DFT results

## Nb₂N (Pnnm)
phonons alone in r²SCAN, at 300 K results
electron mean free path λ (300 K): 5.1 nm

## Li₄Pt₃Si (R32)
r²SCAN+rVV10, from the Fermi surface results
average unscreened plasma frequency: 3.11 eV

## Li₂BaPb (Pmmn)
r2SCAN results
formation energy: -0.5 eV atom⁻¹

## Tl₂MgCl₂F₂ (I4/mmm)
r²SCAN+rVV10 results
formation energy: -2.2 eV atom⁻¹